Crystal & Symmetry & Case & lab value & Method & Remark & Result \\
\hline
ZnSiSe3 & Cm & under an applied pressure of 1 GPa & - & rVV10 & - & theoretical energy band gap 0.32 eV \\
Ga4P3As & Amm2 & +2.25% uniaxial strain along [100], other dimensions held & GaP0.75As0.25 (alloy, F-43m): band gap = 2.12 eV (300 K, indirect, single-crystal epitaxial film, optical measurement) & DFT (PBEsol) & - & theoretical energy band gap 1.09 eV \\
Hf2Zr2CN3 & R3m & +3% uniaxial strain parallel to [0001] & - & DFT (PBEsol) & - & average transverse strain -0.756 % \\
tantalum niobium phosphide TaNb5P6 & Imm2 & -1.2% isotropic strain within the (010) plane & - & r2SCAN meta-GGA & - & density of states within about 0.4 eV of the Fermi energy 0.208 states/eV per atom \\
Al3PAsSb & Imm2 & - & - & r2SCAN+rVV10 & doubtful: it includes the strain energy of another functional's geometry & formation energy from the elements -0.47 eV per atom \\
HfZr2N3 & P-3m1 & -1% biaxial strain in the (0001) plane & - & DFT (PBE) & - & V/N 11.9 Å³ per atom \\
Zr5SiN8 & F-43m & - & - & SCAN & - & theoretical Eg^dir 1.282 eV \\
In2GaN2As & Imm2 & - & - & DFT (PBE) & - & G_VRH 45.02 GPa; Hill-averaged Young's modulus 116.6 GPa; Poisson's ratio νH in the Hill approximation 0.295; empirical Vickers hardness estimate 6.798 GPa; speed of sound (longitudinal, polycrystalline) 5.050 km/s; polycrystalline transverse sound velocity 2.724 km/s \\